Simulation summary

DFT-PBEsol predicts that a neutral S vacancy in UPS (space group P4/nmm) (24-atom cell, from the pure elements) has a formation energy E_f of 4.4 eV.

r²SCAN+D3(BJ)+SOC predicts that a neutral Y vacancy (site 3 of 3) in yttrium carbide (Y5C) (space group R-3m) (24-atom cell, Y-rich) (remark: doubtful: it includes the strain energy of another functional's geometry) has a formation energy E_f of 2.3 eV.

vdW-DF3-opt2 gives a neutral Rh vacancy (next to 2 Pt, 6 Rh and 4 V) in V-Rh-Pt compound VRh2Pt (space group Ama2) (32-atom cell, from the pure elements) (remark: doubtful: it includes the strain energy of another functional's geometry) a formation energy E_f of 2.3 eV.

DFT-PBEsol predicts that a neutral Ga-on-In antisite in In2Ga3As4Sb (space group I-4m2) (30-atom cell, from the pure elements) has a formation energy E_f of -0.3 eV.

SevenNet-l3i5 (machine-learned potential) gives a neutral H interstitial in Mg2FeGa3 (space group P63/mmc) (36-atom cell, from the pure elements) a formation energy E_f of 0.1 eV.

PET-OMAD-S (machine-learned potential) gives a neutral Cd vacancy (next to 1 S and 3 Se) in ordered Cd0.5Hg0.5S0.25Se0.75 (space group Pm) (32-atom cell, from the pure elements) a formation energy E_f of 2.9 eV.

r²SCAN+rVV10 predicts that a neutral Mg vacancy in MgAl2Se4 (space group I-4) (35-atom cell, from the pure elements) (remark: doubtful: it includes the strain energy of another functional's geometry) has a formation energy E_f of 5.2 eV.

DFT-PBEsol predicts that a neutral Ba vacancy (site 2 of 3) in barium bismuth oxide (Ba7Bi3O2) (space group I4/mmm) (24-atom cell, from the pure elements) has a formation energy E_f of 1.7 eV.